DFT results

| Crystal | Space group | Functional | Result |
|---|---|---|---|
| tetragonal HfNb2Pd5Pt4 | I4/mmm | DFT (r2SCAN) | principal EFG component V_zz at the Pt site 4.21 ×10²¹ V/m²; electric field gradient asymmetry η at the platinum nucleus 0.02 |
| tetragonal Sc2Au2Ga | P4/mbm | DFT (r2SCAN) | principal EFG component V_zz at the Au site -16.6 ×10²¹ V/m²; electric field gradient asymmetry η at the gold nucleus 0.99 |
| orthorhombic FrLaHgSe3 | Cmcm | r²SCAN+rVV10 | principal EFG component V_zz at the Hg site -20.5 ×10²¹ V/m²; electric field gradient asymmetry η at the mercury nucleus 0.16; Hg quadrupolar coupling magnitude 192 MHz; highest nuclear quadrupole resonance frequency of mercury 96.4 MHz |
| tetragonal Ca2Pd3PtAl4 | P-4m2 | DFT (r2SCAN) | principal EFG component V_zz at the Pt site 14.3 ×10²¹ V/m²; electric field gradient asymmetry η at the platinum nucleus 0.00 |
| LaMg2Au2Sn2 | R-3m | DFT (r2SCAN) | principal EFG component V_zz at the Au site 3.85 ×10²¹ V/m²; electric field gradient asymmetry η at the gold nucleus 0.00; Au quadrupolar coupling magnitude 50.9 MHz; highest nuclear quadrupole resonance frequency of gold 25.5 MHz |
| rhombohedral BaIrF6 | R-3 | DFT (r2SCAN) | principal EFG component V_zz at the Ir site 45.7 ×10²¹ V/m²; electric field gradient asymmetry η at the iridium nucleus 0.00 |
| Y2IrPdGa4 | Amm2 | DFT (r2SCAN) | principal EFG component V_zz at the Ir site 11.6 ×10²¹ V/m²; electric field gradient asymmetry η at the iridium nucleus 0.58; Ir quadrupolar coupling magnitude 229 MHz; highest nuclear quadrupole resonance frequency of iridium 121 MHz |
| monoclinic La4RhAg | C2/c | DFT (r2SCAN) | principal EFG component V_zz at the Rh site 15.9 ×10²¹ V/m²; electric field gradient asymmetry η at the rhodium nucleus 0.42; principal EFG component V_zz at the Ag site -3.26 ×10²¹ V/m²; electric field gradient asymmetry η at the silver nucleus 0.31 |
| monoclinic PdAuSe4 | C2/m | DFT (r2SCAN) | principal EFG component V_zz at the Au site -18.3 ×10²¹ V/m²; electric field gradient asymmetry η at the gold nucleus 0.05; Au quadrupolar coupling magnitude 242 MHz; highest nuclear quadrupole resonance frequency of gold 121 MHz |
| hexagonal BaAuAs | P6_3/mmc | r²SCAN+rVV10 | principal EFG component V_zz at the Au site 48.5 ×10²¹ V/m²; electric field gradient asymmetry η at the gold nucleus 0.00 |
| triclinic CsLi2OsBr8 | P-1 | r²SCAN+rVV10 | principal EFG component V_zz at the Os site -12.6 ×10²¹ V/m²; electric field gradient asymmetry η at the osmium nucleus 0.21; Os quadrupolar coupling magnitude 263 MHz; highest nuclear quadrupole resonance frequency of osmium 132 MHz |
| monoclinic YPtZn11 | C2/m | DFT (r2SCAN) | principal EFG component V_zz at the Pt site -3.49 ×10²¹ V/m²; electric field gradient asymmetry η at the platinum nucleus 0.09 |
| orthorhombic DyOsB4 | Pbam | DFT (r2SCAN) | principal EFG component V_zz at the Os site 6.95 ×10²¹ V/m²; electric field gradient asymmetry η at the osmium nucleus 0.50; Os quadrupolar coupling magnitude 145 MHz; highest nuclear quadrupole resonance frequency of osmium 75.3 MHz |
| tetragonal LaIrAl4Si2 | P4/mmm | DFT (r2SCAN) | principal EFG component V_zz at the Ir site 9.96 ×10²¹ V/m²; electric field gradient asymmetry η at the iridium nucleus 0.00 |
| orthorhombic TiNiIrPt | Pmmm | DFT (r2SCAN) | principal EFG component V_zz at the Ir site 12.1 ×10²¹ V/m²; electric field gradient asymmetry η at the iridium nucleus 0.91; Ir quadrupolar coupling magnitude 239 MHz; highest nuclear quadrupole resonance frequency of iridium 135 MHz |
| tetragonal Y5InSi2 | I4/mcm | DFT (r2SCAN) | principal EFG component V_zz at the In site -1.07 ×10²¹ V/m²; electric field gradient asymmetry η at the indium nucleus 0.00; principal EFG component V_zz at the Si site 2.28 ×10²¹ V/m²; electric field gradient asymmetry η at the silicon nucleus 0.34 |
| orthorhombic SrPtZn | Pnma | DFT (r2SCAN) | principal EFG component V_zz at the Pt site 15.3 ×10²¹ V/m²; electric field gradient asymmetry η at the platinum nucleus 0.47 |
| RuPt4 | R-3m | DFT (r2SCAN) | principal EFG component V_zz at the Ru site 1.61 ×10²¹ V/m²; Ru quadrupolar coupling magnitude 17.9 MHz; highest nuclear quadrupole resonance frequency of ruthenium 5.38 MHz |
| rhombohedral Zr3Ni8Pt | R3m | DFT (r2SCAN) | principal EFG component V_zz at the Pt site 1.33 ×10²¹ V/m²; electric field gradient asymmetry η at the platinum nucleus 0.00 |
| orthorhombic Cr4Rh3Pt | Pmma | DFT (r2SCAN) | principal EFG component V_zz at the Pt site 10.0 ×10²¹ V/m²; electric field gradient asymmetry η at the platinum nucleus 0.93 |
| orthorhombic Cs2AuPS4 | Pbcm | r²SCAN+rVV10 | principal EFG component V_zz at the Au site -55.2 ×10²¹ V/m²; electric field gradient asymmetry η at the gold nucleus 0.01; Au quadrupolar coupling magnitude 730 MHz; highest nuclear quadrupole resonance frequency of gold 365 MHz |
| La4IrPt | C2/c | DFT (r2SCAN) | principal EFG component V_zz at the Ir site -33.2 ×10²¹ V/m²; electric field gradient asymmetry η at the iridium nucleus 0.62; Ir quadrupolar coupling magnitude 655 MHz; highest nuclear quadrupole resonance frequency of iridium 348 MHz; principal EFG component V_zz at the Pt site 24.5 ×10²¹ V/m²; electric field gradient asymmetry η at the platinum nucleus 0.81 |
| tetragonal La4PdCu | P4/mcc | DFT (r2SCAN) | principal EFG component V_zz at the Cu site 0.18 ×10²¹ V/m²; Cu quadrupolar coupling magnitude 0.981 MHz; highest nuclear quadrupole resonance frequency of copper 0.490 MHz |
| tetragonal NiRhIrPd | P4mm | DFT (r2SCAN) | principal EFG component V_zz at the Ir site 2.02 ×10²¹ V/m²; electric field gradient asymmetry η at the iridium nucleus 0.00; Ir quadrupolar coupling magnitude 39.9 MHz; highest nuclear quadrupole resonance frequency of iridium 20.0 MHz |
| Rb2OsBr5Cl | I4mm | r²SCAN+rVV10 | principal EFG component V_zz at the Os site 31.0 ×10²¹ V/m²; electric field gradient asymmetry η at the osmium nucleus 0.00 |
| tetragonal TaPt2Zn | P4/mmm | DFT (r2SCAN) | principal EFG component V_zz at the Ta site 1.56 ×10²¹ V/m²; Ta quadrupolar coupling magnitude 120 MHz; highest nuclear quadrupole resonance frequency of tantalum 25.7 MHz; principal EFG component V_zz at the Pt site 2.20 ×10²¹ V/m²; electric field gradient asymmetry η at the platinum nucleus 0.00 |
| hexagonal La3RhIrPdSn3 | P-6 | DFT (r2SCAN) | principal EFG component V_zz at the Ir site 47.1 ×10²¹ V/m²; electric field gradient asymmetry η at the iridium nucleus 0.00; Ir quadrupolar coupling magnitude 929 MHz; highest nuclear quadrupole resonance frequency of iridium 464 MHz |
| orthorhombic VNi5Pt2 | Pbam | DFT (r2SCAN) | principal EFG component V_zz at the Pt site -5.10 ×10²¹ V/m²; electric field gradient asymmetry η at the platinum nucleus 0.30 |
| rhombohedral Cs2Ac2IrO7 | R-3c | DFT (r2SCAN) | principal EFG component V_zz at the Ir site 5.92 ×10²¹ V/m²; electric field gradient asymmetry η at the iridium nucleus 0.02; Ir quadrupolar coupling magnitude 117 MHz; highest nuclear quadrupole resonance frequency of iridium 58.4 MHz |
| Ca2Au2Bi | P4/mbm | r²SCAN+rVV10 | principal EFG component V_zz at the Au site 19.2 ×10²¹ V/m²; electric field gradient asymmetry η at the gold nucleus 0.78 |
| monoclinic Ag6Au2Zn | C2/m | DFT (r2SCAN) | principal EFG component V_zz at the Au site -4.52 ×10²¹ V/m²; electric field gradient asymmetry η at the gold nucleus 0.66; Au quadrupolar coupling magnitude 59.8 MHz; highest nuclear quadrupole resonance frequency of gold 32.0 MHz |
| orthorhombic CsAuO2 | Cmcm | DFT (r2SCAN) | principal EFG component V_zz at the Au site -14.3 ×10²¹ V/m²; electric field gradient asymmetry η at the gold nucleus 0.68 |